DFT results

According to ωB97M-V/SMD//B3LYP-D4, the hydrolytic cleavage of the Si–H bond in Si(SiH₃)F₂-H (a cluster representing silicon) in liquid water (3 further explicit waters, in pure water, an alternative to the lowest path found, associative path) (remark: this method missed its lab check) has a Gibbs energy barrier at 25 °C (largest rise from the reactants or any minimum reached first) of 68.7 kJ/mol.
At the LAK on r2SCAN geometries level, GaN (P63mc) at a doping level of 2.7×10²¹ cm⁻³ (6.25% substitution of Ga by Mg) (periodic array of neutral dopants, at the undoped r2SCAN lattice, no spin-orbit coupling) (remark: not checked against measurements) shows a shift on doping of the lowest level into which the valence band edge splits (minority spin) of -0.272 eV, a spectral weight of the lowest level into which the valence band edge splits (minority spin) of 15 %, a shift on doping of the second-lowest level into which the valence band edge splits (minority spin) of 0.162 eV and a spectral weight of the second-lowest level into which the valence band edge splits (minority spin) of 82 %.
At the transition-state theory on optB88-vdW//r2SCAN+rVV10 (no better than guessing on published processes) level, the initial uptake of bis(ethylcyclopentadienyl)ruthenium after the inhibitor butylphosphonic acid (100 Pa; a full layer wherever it stays) on bare Cu(111) vs. methylated a-SiO₂ as a SiOCH model (2.8 nm⁻² Si-CH₃, 1.4 nm⁻² OH) (precursor at 10 Pa) (remark: r2SCAN+rVV10 missed its lab check on sticking probabilities; first steps on ideal surfaces, not a film's selectivity; one patch of a glass that a learned potential made; the slab may have a lower form; this approach missed its lab check on selectivity; uptake on Cu(111) is rough) shows a log10 of the uptake rate on Cu(111) over that on SiOCH (150 °C) of -19.2, a log10 of the uptake rate on Cu(111) over that on SiOCH (250 °C) of -15.7 and a log10 of the uptake rate on Cu(111) over that on SiOCH (350 °C) of -13.1.
At the ωB97X-D3(BJ) level, the product-side complex in the gas-phase protolytic ligand exchange ZrF₄ + HCl → ZrClF₃ + HF (singlet) shows a Zr-F distance (bond that the reaction breaks) of 2.46 Å, a Zr-F Mayer bond order (bond that the reaction breaks) of 0.20, a H-Cl distance (bond that the reaction breaks) of 2.32 Å, a H-Cl Mayer bond order (bond that the reaction breaks) of 0.07, a Zr-Cl distance (bond that the reaction forms) of 2.40 Å and a Zr-Cl Mayer bond order (bond that the reaction forms) of 0.88.
At the r2SCAN+rVV10//PBE0-D3(BJ) level, the gas-phase reaction Ru(CH2CHCHCH2)(PhEt) → Ru(PhEt) + CH2CHCHCH2 (PhEt: ethylbenzene) (remark: not checked against measurements) shows a reaction enthalpy at 298 K of 371.1 kJ/mol.
According to rev-vdW-DF2, the band of the umbrella of CH3 bonded to Si (3 modes per cell) at the reacting site after the step Si-H* + SiMe3(NMe2) → Si-SiMe3* + HNMe2 on H–Si(111) (one Si–H bond per surface Si) (1.2 nm² cell) (remark: not checked against measurements; the product may have lower forms) has an infrared intensity (per cell, field normal to the surface) of 2.3 km/mol.
According to r2SCAN-D4//ωB97X-D3(BJ), the gas-phase dissociative ionization e⁻ + MoCpCl(CO)3 → MoCpCl(CO)2⁺ + CO + 2 e⁻ (remark: not checked against measurements) has a thermochemical threshold energy at 0 K of 8.55 eV.
At the scalar-relativistic ωB97M-V level, an isolated neutral N–Lu atom pair (lowest electronic state found, relative to the separate atoms) (remark: not checked against measurements) shows an interaction energy (1.1 Å apart) of 22.53 eV, an interaction energy (1.2 Å apart) of 11.86 eV, an interaction energy (1.3 Å apart) of 5.410 eV, an interaction energy (1.4 Å apart) of 1.453 eV, an interaction energy (1.5 Å apart) of -0.898 eV and an interaction energy (1.6 Å apart) of -2.239 eV.
At the PBE0-D3(BJ)//ωB97X-D3(BJ) level, the GaCl₂ + GeH₃ dissociation channel of the isolated Ga(GeH₃)Cl₂ molecule (remark: not checked against measurements) shows a bond dissociation energy at 0 K of 2.78 eV.
According to scalar-relativistic MP2, an isolated neutral Ne–Nb atom pair (lowest electronic state found, relative to the separate atoms) (remark: not checked against measurements) has an interaction energy (2.2 Å apart) of 0.353 eV, an interaction energy (2.4 Å apart) of 0.175 eV and an interaction energy (2.6 Å apart) of 0.100 eV.
According to r2SCAN-D4//ωB97X-D3(BJ), the gas-phase dissociative electron attachment e⁻ + n-C3F7I → CF2ICF2 + CF3⁻ (parent molecule: heptafluoro-1-iodopropane) (remark: not checked against measurements) has a thermochemical threshold energy at 0 K of 1.95 eV.
At the r2SCAN+rVV10//rev-vdW-DF2 level, the reaction Mo((CH3)3CN)2(N(CH3)2)2* + O* → Mo((CH3)3CN)2(CH3NCH2)(N(CH3)2)* + OH* on Mo(110) precovered with 9.1 O per nm² (1.75 nm² cell) (remark: the same calculation in rev-vdW-DF2 missed its lab check on clean surfaces' barriers; the layer rearranges into a higher form than its reference, and a lower one may exist) shows an activation barrier from the separately adsorbed reactants of 1.42 eV.
According to DFT-HSE06, Si at the O position (SiO) in monoclinic ZrO₂ (on the 4e site with 3 Zr + 1 O neighbours at a mean 2.21 Å) (remark: a charge may not be stable; the host's gap may be too narrow) has a transition level above valence band (-2/-3) of 5.15 eV, a transition level below conduction band (-2/-3) of 0.12 eV, a transition level above valence band (-3/-4) of 5.18 eV and a transition level below conduction band (-3/-4) of 0.08 eV.
According to r2SCAN on HSE06 geometries, a B–vacancy defect pair (BSi–VN) in β-Si₃N₄ (charge +1, spin 1/2, on the N site with 3 Si at a mean 1.73 Å, about Cs symmetry, nucleus: Si with 4 N at 1.72 to 1.75 Å, 2.98 Å from the atom with the most spin, mean of 2 alike) (remark: this charge is never the stable one; the isotropic part lacks core polarization) has an isotropic ²⁹Si hyperfine coupling a of -7.99 MHz and an axial ²⁹Si hyperfine coupling b (A∥ = a + 2b) of -0.50 MHz.
According to DFT-r2SCAN, an O atom (bonded to 3 In; 3.71 Å from the defect) at interstitial H (charge +1; as a hydroxyl; nearest metals In at 2.7 Å, In at 2.7 Å, In at 2.7 Å, In at 2.8 Å and In at 2.9 Å) in In₂O₃ (amorphous) (remark: such values missed their lab check; a learned potential made the glass) has a quadrupole coupling C_Q of ¹⁷O of 4.68 MHz and a field-gradient asymmetry η of 0.07.
At the scalar-relativistic MP2 level, an isolated neutral Kr–Rh atom pair (lowest electronic state found, relative to the separate atoms) (remark: not checked against measurements) shows an interaction energy (1.6 Å apart) of 12.05 eV, an interaction energy (1.8 Å apart) of 4.289 eV, an interaction energy (2 Å apart) of 1.328 eV, an interaction energy (2.2 Å apart) of -0.088 eV, an interaction energy (2.4 Å apart) of -0.402 eV and an interaction energy (2.8 Å apart) of 0.096 eV.
According to rev-vdW-DF2, CH₃C(NH)NH₂ adsorbed on the Al/Co-terminated CoAl(110) surface (remark: this method missed its lab check) has an adsorption energy (negative if bound) of -1.79 eV and a formation energy (against CH4(g), NH3(g) and H2(g)) of 1.01 eV.
At the r2SCAN+rVV10 with HSE06 band edges level, P on Mo's site in 3R-MoS2 [R3m] (remark: this method missed its lab check on levels) shows a zero phonon line (electron capture at charge 0) of 1.07 eV, a relaxation energy (electron capture at charge 0) of 0.07 eV and an emission width at 300 K (electron capture at charge 0) of 0.14 eV.
At the RPBE//rev-vdW-DF2 level, AlH₂(N,N'-dimethylacetamidinato) on the (111) surface of iridium (Me-amd: N,N'-dimethylacetamidinate) (remark: the same calculation in rev-vdW-DF2 missed its lab check on binding energies; a bond is so stretched that an adsorbate may be little more than its pieces) shows a harmonic free energy of adsorption at 10 Pa (200 °C) of -1.75 eV, a harmonic free energy of adsorption at 10 Pa (300 °C) of -1.48 eV and a harmonic free energy of adsorption at 10 Pa (400 °C) of -1.21 eV.
According to scalar-relativistic PBE0, an isolated neutral C–Te atom pair (lowest electronic state found, relative to the separate atoms) (remark: not checked against measurements) has an interaction energy (1.6 Å apart) of -2.635 eV and an interaction energy (1.8 Å apart) of -4.586 eV.
At the DFT-HSE06 level, polar orthorhombic (Pca21) Hf0.5Zr0.5O2 with Ga on 3.12% of the cation sites and Ta on 3.12% of the cation sites (stress-free, one quasi-random Hf15Zr15GaTaO64 cell) shows a mean static permittivity (at fixed strain) of 23.3, a static permittivity along the long axis a (at fixed strain) of 19.8, a static permittivity along b (at fixed strain) of 25.4 and a static permittivity along the polar axis c (at fixed strain) of 24.8.
According to r2SCAN on HSE06 geometries, a Mg–Zn defect pair (MgZn–ZnGa) in ZnGaInO₄ [P2/m, #10] (Ga and Zn ordered in rows, charge 0, spin 1/2, about C1 symmetry, nucleus: In with 6 O at 2.16 to 2.21 Å, 4.61 Å from the atom with the most spin) has a quadrupole coupling eQVzz/h of ¹¹⁵In of 138 MHz and a net spin on the atom (in its Voronoi cell) of 0.000 electrons.
According to LAK on r2SCAN geometries, an In atom (neighbours O at 2.04, 2.08, 2.15, 2.17 and 2.19 Å; nearest metal Ga at 2.99 Å; 4.38 Å from the defect) at an O vacancy holding one H (charge 0; as H on metal; the missing O was bonded to 2 In, 1 Ga and 1 Zn; nearest metals Zn at 1.9 Å, In at 1.9 Å, Zn at 2.7 Å, In at 2.7 Å and In at 3.5 Å) in In-Ga-Zn oxide (amorphous, 4:1:1 metal atomic ratio) (remark: not checked against measurements; a learned potential made the glass; it may ionize in a larger cell; the isotropic part lacks core polarization; this form is never the stable one in HSE06) has an isotropic ¹¹⁵In hyperfine coupling of 54.9 MHz, a principal ¹¹⁵In hyperfine value (smallest in size) of 53.5 MHz, a principal ¹¹⁵In hyperfine value (middle in size) of 53.7 MHz and a principal ¹¹⁵In hyperfine value (largest in size) of 57.5 MHz.
At the rev-vdW-DF2//r2SCAN+rVV10 level, an inhibitor layer of trimethoxy(propyl)silane (bound by Si(nPr)(OMe)3 → SiC5H13O2* + CH3O*) on native oxide of molybdenum, modeled as amorphous MoO₃ with 4.1 OH per nm² (1.46 nm² cell) (remark: r2SCAN+rVV10 missed its lab check on layers' densities and losses; not fully relaxed; one patch of a glass that a learned potential made; the reference surface relaxed to a lower form) shows a reaction energy per added molecule (from 0.7 to 1.4 per nm²) of -1.03 eV and a reaction energy per added molecule (from 1.4 to 2 per nm²) of -0.03 eV.